Task: estimate the DFT (PBEsol) result for a silicon adatom on zirconium (0001) (remark: the same calculation in r2SCAN+rVV10 missed its lab check on barriers; probably depends on the cell's size).
Answer: barrier for exchange with a surface atom 0.614 eV

Q: What does DFT (PBEsol) give for a platinum adatom on molybdenum (100) (remark: the same calculation in r2SCAN+rVV10 missed its lab check on barriers; a lower route may have been missed; probably depends on the cell's size)?
A: The barrier for exchange with a surface atom is 0.919 eV.